Formula	Symmetry	Case	Method	Remark	Result
CdZn2Se2Te	Cmc21	-	GGA-PBEsol	-	mean electron mass 0.08 electron masses
Ag₂VAsO₆	No. 2	-	HSE06	-	calculated smallest direct gap 2.953 eV
NbPt₆Sn	No. 123	-	GGA-PBEsol	-	resistivity at 300 K 71 μΩ cm
TaNi₂Si₂	No. 139	-	HSE06	-	bulk modulus 220 GPa
Sr2Sc2O5	C2/m	-	r²SCAN	without LO-TO splitting	top optical phonon 610 cm⁻¹
PtAu₄	No. 87	-	rSCAN	doubtful	density of states within about 0.4 eV of the Fermi level 0.350 states/eV per atom
ordered Zr₂.₅Ti₀.₅Sn	No. 139	-	GGA-PBEsol	-	density of states within about 0.4 eV of the Fermi level 1.231 states/eV per atom
ordered AlP₀.₂₅As₀.₇₅	No. 25	-3% uniaxial strain along [001]	r²SCAN	-	calculated smallest direct gap 1.532 eV